First-principles data

| Compound | Symmetry | Case | Functional | WF [eV] |
|---|---|---|---|---|
| ZrTiAs | I4/mmm | (100)-oriented surface, thickness t = 3.7 Å | HISS | 3.64 |